Formula & Symmetry & System & Method & Result \\
\hline
V16Zn6GdNaO48 & P1, #1 & - & r²SCANh & average volume per atom 12.3 Å³/atom \\
Co2TbP & Pnma, #62 & ISPIN = 1 & r2SCAN & average volume per atom 14.0 Å³/atom \\
L12 Ga3Ho(221) surface & - & - & r2SCAN & surface formation energy 0.94 J/m^2 \\
In4Ni4LaNa & P2/m, #10 & - & PBEsol & average volume per atom 19.8 Å³/atom \\
AlTlS2 & C2/c, #15 & - & r²SCAN+rVV10 & formation enthalpy -1.05 eV per atom \\
TcKO4 & Pbcn, #60 & - & r²SCAN+rVV10 & calculated density 3.27 g/cm3; decomposition energy ΔEd (compound minus competing phases) 23 meV/atom; E_coh per atom 5.00 eV per atom \\
HgK2SiO4 & I-4, #82 & - & r2SCAN & computed electronic band gap 2.22 eV \\
V4NbMg4P15O48 & P1, #1 & - & r²SCAN+U & formation enthalpy -2.58 eV per atom \\
Mg2PtIn & P63/mmc & - & r2SCAN & net magnetic moment μ 0.00 μB/atom \\
KSbO3 & Pm-3m & - & r²SCAN+rVV10 & formation enthalpy -1.77 eV per atom \\
TaScSi2O8 & I-4m2, #119 & - & r²SCAN0 & net magnetic moment μ 0.00 μB/atom \\
ordered Mg0.5Hg0.5SiP2 & I-4, #82 & - & DD-r²SCANH with spin-orbit coupling & computed electronic band gap 2.27 eV \\